{"formula": "orthorhombic Ga3Cu4Mg2", "sg": "Cmce, No. 64", "xc": "DFT-r2SCAN", "average Bader volume of Mg [Å3]": 6.4, "average Bader volume of Cu [Å3]": 17.1, "average Bader volume of Ga [Å3]": 17.8}
{"formula": "monoclinic In2Ca3As4", "sg": "C2/c, No. 15", "xc": "r2SCAN+rVV10", "average Bader volume of Ca [Å3]": 15.1, "average Bader volume of In [Å3]": 21.7, "average Bader volume of As [Å3]": 37.5}
{"formula": "trigonal AcAgCs2I6", "sg": "P-3m1, No. 164", "xc": "r2SCAN+rVV10", "average Bader volume of Cs [Å3]": 44.4, "average Bader volume of Ag [Å3]": 20.8, "average Bader volume of Ac [Å3]": 25.6, "average Bader volume of I [Å3]": 52.7}
{"formula": "SrTcF6", "sg": "R-3", "xc": "DFT-r2SCAN", "average Bader volume of Sr [Å3]": 16.6, "average Bader volume of Tc [Å3]": 10.3, "average Bader volume of F [Å3]": 12.8}
{"formula": "monoclinic Ga2Ag4La3", "sg": "C2/m, No. 12", "xc": "DFT-r2SCAN", "average Bader volume of La [Å3]": 23.5, "average Bader volume of Ag [Å3]": 25.4, "average Bader volume of Ga [Å3]": 23.4}
{"formula": "orthorhombic LiKCsBr3", "sg": "Cmcm, No. 63", "xc": "r2SCAN+rVV10", "average Bader volume of Cs [Å3]": 40.7, "average Bader volume of K [Å3]": 20.9, "average Bader volume of Li [Å3]": 4.0, "average Bader volume of Br [Å3]": 47.2}
{"formula": "tetragonal BiNi2Sr5", "sg": "I4/mcm, No. 140", "xc": "DFT-r2SCAN", "average Bader volume of Sr [Å3]": 25.2, "average Bader volume of Ni [Å3]": 38.1, "average Bader volume of Bi [Å3]": 63.1}
{"formula": "monoclinic Np2LiF8", "sg": "C2/m, No. 12", "xc": "r2SCAN+U", "average Bader volume of Li [Å3]": 3.6, "average Bader volume of Np [Å3]": 16.5, "average Bader volume of F [Å3]": 15.1}
{"formula": "monoclinic W2Sc4Si3C3", "sg": "C2/c, No. 15", "xc": "DFT-r2SCAN", "average Bader volume of Sc [Å3]": 10.2, "average Bader volume of W [Å3]": 14.7, "average Bader volume of Si [Å3]": 21.7, "average Bader volume of C [Å3]": 13.2}
{"formula": "orthorhombic SnPd2Mg3", "sg": "Cmmm, No. 65", "xc": "DFT-r2SCAN", "average Bader volume of Mg [Å3]": 6.2, "average Bader volume of Pd [Å3]": 28.6, "average Bader volume of Sn [Å3]": 30.5}
{"formula": "monoclinic Al2HgGeI8", "sg": "C2/m, No. 12", "xc": "r2SCAN+rVV10", "average Bader volume of Hg [Å3]": 46.5, "average Bader volume of Al [Å3]": 7.0, "average Bader volume of Ge [Å3]": 19.9, "average Bader volume of I [Å3]": 49.5}
{"formula": "monoclinic Ga2MnBr2Cl6", "sg": "C2/m, No. 12", "xc": "r2SCAN+U+rVV10", "average Bader volume of Mn [Å3]": 11.5, "average Bader volume of Ga [Å3]": 11.4, "average Bader volume of Br [Å3]": 40.6, "average Bader volume of Cl [Å3]": 30.8}
{"formula": "hexagonal Sn2Ti6S", "sg": "P-62m, No. 189", "xc": "DFT-r2SCAN", "average Bader volume of Ti [Å3]": 13.1, "average Bader volume of Sn [Å3]": 28.4, "average Bader volume of S [Å3]": 19.2}
{"formula": "tetragonal Fe12Ti", "sg": "I4/mmm, No. 139", "xc": "DFT-r2SCAN", "average Bader volume of Ti [Å3]": 11.6, "average Bader volume of Fe [Å3]": 12.7}
{"formula": "tetragonal AgThPO", "sg": "P4/nmm, No. 129", "xc": "DFT-r2SCAN", "average Bader volume of Th [Å3]": 18.9, "average Bader volume of Ag [Å3]": 17.2, "average Bader volume of P [Å3]": 22.0, "average Bader volume of O [Å3]": 11.7}
{"formula": "orthorhombic Ag2Na4SbP", "sg": "Amm2, No. 38", "xc": "DFT-r2SCAN", "average Bader volume of Na [Å3]": 10.6, "average Bader volume of Ag [Å3]": 29.5, "average Bader volume of Sb [Å3]": 50.0, "average Bader volume of P [Å3]": 39.6}